First-principles data

Calculations on LuHfTi2N4 (P2/m, monoclinic) with DFT (r2SCAN) yield a density of states N(E) averaged over approximately E_F ± 0.2 eV of 0.377 states/eV per atom.